First-principles data

WC run on Cr3Si-type GeV3, under uniaxial strain of -1.5% in the [001] direction, other dimensions fixed finished: density of states within about 0.2 eV of the Fermi energy = 1.496 states/eV per atom
SevenNet-0 (machine-learned potential) run on Ag5Pt in Cmmm finished: isotropic shear modulus μ (Hill approximation) = 22.10 GPa, E_VRH = 62.06 GPa, VRH Poisson's ratio = 0.404, polycrystalline longitudinal elastic wave velocity vl = 3.434 km s⁻¹, transverse wave speed cT in a polycrystalline solid = 1.379 km s⁻¹, Debye temperature from elastic constants = 179.2 K